Calculated properties

| crystal | symmetry | case | experiment | theory | remark | result |
|---|---|---|---|---|---|---|
| Mg2NiCu | Fm-3m | (110) surface, 6.5 Å film | - | EAM (force field) | - | surface energy σ 0.81 J/m² |
| Cd3O2Cl2 | P21/c | (001) surface, 8.9 Å film | - | hybrid DFT (HSE06) | - | surface energy σ 0.50 J/m² |
| HfBaSe3(001) surface | Cmcm | t_film = 10.4 Å | - | HISS+SOC | doubtful: it includes the strain energy of another functional's geometry | surface energy σ 0.37 J/m² |
| AcOCl(100) surface | P4/nmm | t_film = 6.3 Å | - | DFT (r2SCAN) | - | conduction band minimum below the vacuum level 1.11 eV |
| CaB12Sn | Fm-3m | Al dopant on a B site (Al_B), on 1 of 48 sublattice sites | - | r²SCAN+rVV10 | - | ΔE_sub 3.14 eV |
| CrCuBaTeS2 | P21/m | - | - | r²SCAN+rVV10 | doubtful: it includes the strain energy of another functional's geometry | formation energy from the elements -1.19 eV/atom |
| PbSnCs2Se6 | P1 | - | - | HSEsol | doubtful | average electron effective mass 0.59 m_e |
| AuFr4Cl3 | Cmmm | neutral Au vacancy defect (Vac_Au), periodic cell with 32 atoms | - | DFT (PBEsol) | - | calculated largest energy gap near the Fermi level 2.753 eV; calculated gap between the highest occupied and lowest unoccupied levels 0.150 eV |
| Al2Ga4N5P | Cm | C dopant on a P site (C_P), on 1 of 6 sublattice sites | - | SevenNet-l3i5 (machine-learned potential) | - | ΔE_sub -0.56 eV |
| Ge2C(110) surface | I41/amd | t_film = 11.0 Å | - | HISS | doubtful: it includes the strain energy of another functional's geometry | surface energy σ 1.65 J/m² |
| Cu4Hf3Si2(10-10) surface | P-62m | t_film = 16.2 Å | - | hybrid DFT (HSE06) | doubtful: it includes the strain energy of another functional's geometry | surface energy σ 2.38 J/m² |
| Pd4Sr2As3 | I-4m2 | - | - | DFT (PBEsol) | - | V/N 20.2 A^3/atom |
| CsCl-type CuPd | - | Ir dopant on a Cu site (Ir_Cu), on 1 of 16 sublattice sites | - | SG4 | - | electronic density of states near the Fermi level (within about 0.4 eV) 0.930 states/eV per atom |
| BiSrO2Br(110) surface | P21/m | t_film = 10.8 Å | - | DFT (LDA) | - | E_vac − E_VBM 6.26 eV |
| BiZr2O2(101) surface | I4/mmm | t_film = 7.1 Å | - | hybrid DFT (HSE06) | - | conduction band minimum below the vacuum level 2.32 eV |
| Cu2USi2(100) surface | I4/mmm | t_film = 5.8 Å | - | DFT (LDA) | - | net magnetization 0.47 Bohr magnetons per atom |
| bcc Na(111) surface | - | t_film = 19.3 Å | Na (bcc, Im-3m): work function 2.75 eV | r²SCAN+D3(BJ) | - | WF 2.61 eV |
| Al3Au4La2Si | P-4m2 | - | - | DFT (PBEsol) | - | electronic density of states near the Fermi level (within about 0.4 eV) 0.507 states/eV per atom |
| Sn3Ge8Si | Pmm2 | In dopant on a Sn site (In_Sn) (next to 2 Si and 2 Sn), on 1 of 12 sublattice sites | - | DFT (r2SCAN) | - | ΔE_sub 0.01 eV |
| InZnLa2 | P4/mmm | - | - | r²SCAN+SOC | - | formation energy from the elements -0.49 eV/atom |
| Al5NiCo4(110) surface | P4/mmm | t_film = 8.0 Å | - | hybrid DFT (HSE06) | - | WF 4.69 eV |
| V2Ti3N4(001) surface | C2/m | t_film = 6.2 Å | - | PBEsol+DMFT | - | calculated band-gap energy 0.00 eV |
| Ga2In2Ba(100) surface | I4/mmm | t_film = 4.7 Å | - | DFT (r2SCAN) | - | WF 3.59 eV |
| AgCaF3 | R3c | neutral Cu in an interstitial position (Cu_i), 30-atom supercell, referenced to the pure elements | - | hybrid DFT (HSE06) | doubtful: it includes the strain energy of another functional's geometry | E_form 2.92 eV |
| AgAlSnSe4 | Imma | P substituting for Se (next to 1 Ag, 2 Al and 1 Sn), 1 in 16 | undoped AgAlSnSe4 (tetragonal): band gap 1.85 eV | hybrid DFT (HSE06) | - | calculated largest energy gap near the Fermi level 0.404 eV; calculated gap between the highest occupied and lowest unoccupied levels 0.000 eV |
| Rb2TeSe2 | Cc | - | - | hybrid DFT (HSE06) | - | calculated largest energy gap near the Fermi level 1.563 eV; calculated gap between the highest occupied and lowest unoccupied levels 1.563 eV |
| HfSc3LuN4 | Cm | - | - | OFR2 | doubtful: it includes the strain energy of another functional's geometry | ΔE_mix vs. I4/m Sc4HfN4 and I4/m Lu4HfN4 10.36 meV atom⁻¹ |
| Fr3KCl4 | Cmmm | - | - | MS0 | - | formation energy from the elements -2.06 eV/atom |
| SnMnCs2Te4(001) surface | Fddd | t_film = 12.7 Å | - | DFT (PBEsol) | - | conduction band minimum below the vacuum level 3.46 eV |
| YKGeS4 | P21 | neutral K vacancy defect (Vac_K), 28-atom supercell, referenced to the pure elements | - | DFT (LDA) | doubtful: it includes the strain energy of another functional's geometry | E_form 4.19 eV |
| Al4AgPt3Sr2 | P-4m2 | La dopant on a Sr site (La_Sr), on 1 of 8 sublattice sites | - | hybrid DFT (HSE06) | - | electronic density of states near the Fermi level (within about 0.4 eV) 0.457 states/eV per atom |
| Mg4Rh3Cu | I4/mmm | (100) surface, 4.4 Å film | - | SevenNet-0 (machine-learned potential) | - | surface energy σ 1.32 J/m² |